First-principles data

PBEsol gives SrMnCoAs2 (space group I-4m2) (+1.6% biaxial strain in the (001) plane, other dimensions held) (remark: doubtful) a density of electronic states g(E) within roughly 0.2 eV on either side of the Fermi level of 0.765 states/eV per atom, a spin polarisation near the Fermi level of -32.19 %, a largest local magnetic moment (spin contribution) of 1.796 μB, a strain energy E_s of 5.413 meV per atom and a mean in-plane stress σ_∥ (positive = tensile) of 3.019 GPa.